DFT-HSE06 gives an oxygen divacancy in B4 ZnO (charge +1, spin 1/2, about C1 symmetry, nucleus: Zn with 3 O at 1.93 to 1.94 Å, 3.35 Å from the atom with the most spin) (remark: this charge is never the stable one) a zinc-67 nuclear quadrupole coupling constant (NQCC) of 44.5 MHz, a quadrupole asymmetry parameter of 0.07, a Voronoi spin population of the atom of 0.160 electrons, a site-projected net spin of s character (PAW sphere) of 0.017 electrons, a N_p↑ − N_p↓ in the atom's PAW sphere of 0.025 electrons and a d-orbital spin population in the atom's PAW sphere of 0.006 electrons. r2SCAN on HSE06 geometries gives a zinc-on-gallium antisite paired with hydrogen in an interstitial position in InGaZnO4 [P2/m, monoclinic] (Ga and Zn ordered in rows, charge +1, spin 1/2, about C1 symmetry, nucleus: Zn with 5 O at 1.93 to 2.17 Å, part of the defect, 2.06 Å from the atom with the most spin) a zinc-67 nuclear quadrupole coupling constant (NQCC) of 15.6 MHz and a Voronoi spin population of the atom of 0.005 electrons.